Simulation summary

When Co6BSnPb (F-43m) is calculated with r²SCAN, the density of states within about 0.4 eV of the Fermi level is 0.915 states/eV per atom, the spin polarisation near the Fermi level is -57.21 % and the largest spin moment on one atom is 1.354 μB. We ran SCAN on MgHf3C (Pm-3m) and found that its volume is 18.1 Å³/atom. We ran HSE on the Pd-Cd compound Pd₆Cd (R3̄) (lattice parameters set to Pd₆In values) and found that its theoretical band gap is 0.00 eV. When lithium lanthanum ruthenium oxide (LiLa₂RuO₆) (C2/m) (-3.6% biaxial strain in (001), no Poisson relaxation) is calculated with HSE, the theoretical band gap is 2.09 eV. We ran GGA-PBEsol on the Ta-Nb compound TaNb₇ (Immm) and found that its lowest optical phonon at the zone centre (negative if imaginary) is 69.39 cm⁻¹. We ran AM05 on tin germanide (SnGe) (F4̄3m) and found that its Poisson's ratio (Hill average) is 0.246, its Vickers hardness (empirical estimate) is 4.691 GPa, its longitudinal speed of sound in a polycrystal is 4.098 km/s, its transverse speed of sound in a polycrystal is 2.379 km/s and its elastic Debye temperature is 256.0 K. We ran r²SCAN on Si₄CSn₂Ge (P1) (Cm atomic arrangement with 100% mixed pairs) and found that its theoretical band gap is 0.00 eV. When rhodium titanium germanide (Rh₁₀TiGe₅) (Pm) is calculated with PET-OMAD-S (machine-learned potential), the lowest optical phonon at the zone centre (negative if imaginary) is 60.78 cm⁻¹. When copper gold gallium selenide (Cu₂AuGaSe₄) (I4̄2m) (+1% isotropic strain within the (100) plane) is calculated with vdW-DF2, the theoretical band gap is 0.00 eV. When titanium chromium aluminum nitride (Ti₄CrAlN₂) (P6̄m2) is calculated with MACE-MPA-0 (machine-learned potential), the elastic constant C44 is 90.06 GPa, the Poisson's ratio (Hill average) is 0.250, the longitudinal speed of sound in a polycrystal is 7.575 km/s, the transverse speed of sound in a polycrystal is 4.375 km/s and the elastic Debye temperature is 617.4 K. We ran MEAM (force field) on L10 NiPt (+4.5% shear, axes [001] and [100]) and found that its energy relative to the unstrained cell is 9.012 meV/atom and its shear stress is 4.946 GPa. We ran MACE-MPA-0 (machine-learned potential) on the Ru-Ni compound Ru₃Ni₅ (Cmmm) and found that its volume is 12.1 Å³/atom. When PbCdSTe (R3m) is calculated with r²SCAN, the volume is 27.2 Å³/atom. When W₂V₂STe₇ (P3m1) (+2% biaxial strain in (0001), no Poisson relaxation) is calculated with HSE, the density of states within about 0.4 eV of the Fermi level is 0.108 states/eV per atom, the spin polarisation near the Fermi level is 28.57 % and the largest spin moment on one atom is 1.495 μB. When calcium copper fluoride (Ca₂CuF₈) (C2/m) (+3% isotropic strain within the (010) plane) is calculated with r²SCAN, the lattice constant a is 9.765 Å, the lattice constant b is 7.091 Å, the lattice constant c is 4.572 Å, the density is 3.303 g/cm³, the mean distance to the nearest neighbour is 1.993 Å and the longest distance from Ca to its first shell of neighbours is 2.532 Å. When RbMgAgTe2 (I-4m2) is calculated with GGA-PBEsol, the lowest optical phonon at the zone centre (negative if imaginary) is 47.20 cm⁻¹, the mean electronic relative permittivity is 6.415 and the long-wavelength refractive index (mean over directions) is 2.533.